[optB88-vdW] tetragonal NaLaVO4 [No. 129] (remark: not the ground state): theoretical band-gap energy = 0.00 eV
[HSE06 hybrid DFT] monoclinic ordered In0.5Al0.25Ga0.25As0.5Sb0.5 [No. 6], +1.5% biaxial strain in the (001) plane: theoretical band-gap energy = 0.43 eV